Computed values

crystal	symmetry	case	functional	remark	result	expt.
trigonal Al4Si3N8	P3m1	-	r2SCAN	-	formation energy from the elements -1.23 eV atom⁻¹	-
rhombohedral KBa3Bi3SnO12	R-3m	-	r²SCAN+rVV10	-	magnetization M 0.00 μB per atom	-
tetragonal ZnGa2GeAs4	I-42m	-	r²SCAN+rVV10	-	density 5.35 g/cm³; energy above the lowest-energy combination of other phases 2 meV atom⁻¹; cohesive energy 3.33 eV atom⁻¹	-
hexagonal Ti2Nb	P6/mmm	-	r2SCAN	-	density 5.87 g/cm³; energy above the lowest-energy combination of other phases 76 meV atom⁻¹; cohesive energy 5.19 eV atom⁻¹; density of states at the Fermi level 0.77 per eV per atom	-
sulvanite Cu3NbTe4	P-43m	temperature: 300	r2SCAN	-	lattice contribution to the c-axis thermal conductivity at 300 K from Boltzmann transport theory at the r2SCAN level 5.05 W/mK	-
zircon TbVO4	-	-	PBEsol, with HSE06's band energies	-	weighted hole mobility μ(m*_DOS/me)^(3/2) 30 cm² V⁻¹ s⁻¹; ab-plane hole mobility μh for tetragonal, trigonal or hexagonal symmetry 2 cm² V⁻¹ s⁻¹	-
rhombohedral Zn3SnGeTe5	R3m	-	r²SCAN with independent particles and HSE06's gap, at long wavelengths	-	static birefringence Δn (IPA) 0.229; long-wavelength refractive index (IPA) 3.67	-
MgNiP2O7	P1	-	r²SCAN+U	-	density 3.63 g/cm³; energy above the lowest-energy combination of other phases 21 meV atom⁻¹	-
Cu3VSe4	P-43m	temperature: 300, grain: 50	Boltzmann equation in PET-MAD, on a structure that the potential relaxed and DFT didn't	-	mean phonon thermal conductivity κph at 300 K and 50 nm grain size from the Boltzmann transport equation with a machine-learned interatomic potential 2.30 W/mK	-
cubic Sc4SbTe3	Pm-3m	-	r2SCAN	-	bulk modulus K 69 GPa	-
(013)-oriented orthorhombic SnGeSi2 surface	I212121	-	r2SCAN	-	surface energy 1.16 J/m²	-
(100)-oriented cubic PaFeSb surface	F-43m	-	r2SCAN	-	surface energy 0.92 J/m²	-
(001)-oriented tetragonal Fe2IrAu5 surface	P4/mmm	-	r2SCAN	-	surface energy 0.99 J/m²	-
BiF3	R-3c	-	r2SCAN	-	density 4.78 g/cm³; energy above the lowest-energy combination of other phases 110 meV atom⁻¹; cohesive energy 3.71 eV atom⁻¹	BiF3 (cubic, Fm-3m): density = 8.3 g/cm³ (298 K); BiF3 (phase not stated): cohesive energy = 3.47 eV per atom (heats of formation)
orthorhombic K2CuO2	Immm	-	r²SCAN+U	-	density 3.79 g/cm³; energy above the lowest-energy combination of other phases 45 meV atom⁻¹	-
orthorhombic AgMnVO5	Pbam	temperature: 300	Boltzmann equation in r²SCAN+U	without scattering by spins	average lattice thermal conductivity at 300 K (r2SCAN+U) 3.33 W/mK; lattice thermal conductivity along the least conductive direction at 300 K (BTE, r2SCAN+U) 2.66 W/mK; κ_lat anisotropy ratio (max/min) at 300 K from BTE calculations using r2SCAN with a Hubbard U correction 1.60	-
rhombohedral HgAsP	R3m	-	r²SCAN+rVV10	-	theoretical smallest direct band-gap energy Eg,dir 1.43 eV	-
Cu7Ag	Pmmm	(111) surface	r2SCAN	-	workfunction 4.53 eV	-
monoclinic As2Se2S	C2/m	-	r²SCAN+rVV10	-	theoretical Eg 0.78 eV	As2Se2S (amorphous): optical gap = 1.62 eV (298 K, glass; edge at 15% transmission, 0.178 cm thick (absorption about 8 cm-1), optical transmission)
monoclinic GaCrVO4Br	C2/m	-	r²SCAN+U	-	theoretical Eg 1.38 eV	-
(11-23)-oriented hexagonal Zr2V3Al surface	P63/mmc	-	r2SCAN	-	surface energy 2.04 J/m²	-
monoclinic Sr8BiSb3Se2	C2	carriers: both	HSE06	-	hole Fermi surface complexity factor (HSE06) 0.9; assured hole complexity factor calculated with the HSE06 hybrid functional 0.9; smallest HSE06 direct gap between the top two valence bands near the band edge 0.16 eV; larger of the electron and hole density-of-states effective masses (HSE06) 0.36 m₀	-
α-Mg2C3	-	-	r²SCANh	-	static dielectric constant κ 10.0	-
orthorhombic CuCrSnS3	Pnma	-	r²SCAN+rVV10	the magnetic order is undecided	maximum local magnetic moment 2.77 μ_B; μ0M 0.31 T; energy gain of the FM state over the most stable alternative spin configuration 0.0 meV per magnetic atom	-
LiY6Al3S14	P3	-	r2SCAN	-	volume per atom 20.6 Å^3/atom	-
GeOS	I212121	-	r²SCAN with the gap of HSE06, with independent particles	-	film k at 193 nm 1.04; optical constant n of the film at a wavelength of 193 nm 2.24	-
orthorhombic Sn2GeTe3	Cmc21	-	r²SCAN+rVV10	-	bulk modulus K 25 GPa	-
TlPbF3	Pnma	carriers: both	HSE06 with spin-orbit coupling where it matters	-	me* 0.69 m₀	-
orthorhombic Sn3GeO8	Cmmm	-	HSE06	-	theoretical smallest direct band-gap energy Eg,dir 2.85 eV; theoretical band gap in the presence of spin-orbit coupling 2.85 eV	-
rhombohedral CsMoBr4	R3m	-	Boltzmann equation in r²SCAN	-	off-diagonal share of κ_lat at 300 K with the r2SCAN meta-GGA 35 %; mode-averaged phonon linewidth normalized by frequency at 300 K with the r2SCAN meta-GGA 7.4 %	-
(110)-oriented cubic CsTlBr3 surface	Fm-3m	-	r²SCAN+rVV10	-	surface energy 0.20 J/m²	-
orthorhombic PbLuCuSe3	Pnma	-	HSE06	-	theoretical Eg 2.02 eV	-